First-principles data

unsupported 5-cation-layer (111) slab cleaved from ferroelectric o-HfO2 (Pca21), P ∥ c, 1 O²⁻ per 45 Å² moved from the −P face to the +P face by LDA on r²SCAN+rVV10 geometries (remark: not checked against measurements) → vacuum level difference between the polar faces (positive minus negative) 0.37 eV